DFT results

Q: What does r2SCAN+rVV10 give for C13H18N2O5 [P21]?
A: The formation energy is -0.31 eV per atom.

Q: What does r2SCAN+rVV10 give for tetragonal TeSe [I4/m]?
A: The second-order elastic constant C11 is 37.8 GPa, the second-order elastic constant C12 is -8.4 GPa, the second-order elastic constant C13 is 22.5 GPa, the second-order elastic constant C33 is 130 GPa, the second-order elastic constant C44 is 0.3 GPa and the second-order elastic constant C66 is 8.0 GPa.

Task: estimate the DFT (r2SCAN) result for Sc9Te2 [Cmc21].
Answer: bulk modulus K 65 GPa

Task: estimate the DFT (r2SCAN) result for tetragonal W2SiP [P4mm].
Answer: average atomic basin volume of tungsten from Bader analysis 14.9 Å³, average atomic basin volume of silicon from Bader analysis 11.6 Å³ and average atomic basin volume of phosphorus from Bader analysis 14.1 Å³

Task: estimate the DFT (r2SCAN) result for trigonal Rb2PdC2 [P-3m1].
Answer: hole effective mass along c 0.26 m_e

Task: estimate the r2SCAN+U result for AgMnVCl6 [P-31c].
Answer: Mn magnetic moment 4.49 μ_B and V magnetic moment 1.78 μ_B

Q: What does r2SCAN+rVV10 shifted to the HSE06 gap give for C7H5NSSe [P21/c]?
A: The RI (λ = 589 nm, ⊥ ab plane) is 1.83, the real part of the refractive index for E ∥ b at 589 nm is 2.30 and the index of refraction along a at a wavelength of 589 nm is 2.38.

Q: What does DFT (r2SCAN) give for rhombohedral CoPt3 [R-3m]?
A: The spectral reflectance R(λ) at 450 nm is 65 %, the spectral reflectance R(λ) at 550 nm is 69 %, the spectral reflectance R(λ) at 633 nm is 73 % and the spectral reflectance R(λ) at 650 nm is 74 %.

Task: estimate the DFT (r2SCAN) result for trigonal SrSnTeO6 [P-31c].
Answer: average atomic basin volume of strontium from Bader analysis 17.9 Å³, average atomic basin volume of tin from Bader analysis 10.1 Å³, average atomic basin volume of tellurium from Bader analysis 8.6 Å³ and average atomic basin volume of oxygen from Bader analysis 15.8 Å³

Task: estimate the DFT (r2SCAN) result for hexagonal YPd3Ge2 [P6_3/mmc].
Answer: 4p orbital population per Ge atom (occupied states) 2.9 and occupied Ge 4p band centre relative to EF -3.51 eV

Task: estimate the DFT (r2SCAN) result for Hf3InC2 MAX phase.
Answer: electronic density of states at the Fermi level N(EF) 0.23 per eV per atom

Task: estimate the r2SCAN+U result for monoclinic Y2MnHfO6 [P2_1/c].
Answer: principal EFG component Vzz at the Hf site -9.65 ×10²¹ V/m², ηQ(Hf) 0.77, Hf quadrupolar coupling constant CQ (absolute value) 786 MHz and highest pure quadrupole resonance frequency of hafnium 158 MHz